DFT results

[rev-vdW-DF2] ordered W0.5Mo0.5Se2, 2D sheet: theoretical energy gap = 1.5 eV
[HSE06@PBE] Be2LuN2Cl in P-6m2, hexagonal: theoretical energy gap = 2.2 eV
[PBE] TiSeTe, 2D sheet (remark: doubtful: the gap is so narrow that the bands may be crossed or inverted): theoretical energy gap = 0.1 eV
[PBE] Li2HfCoP2 in P-4m2, tetragonal: theoretical energy gap = 0.0 eV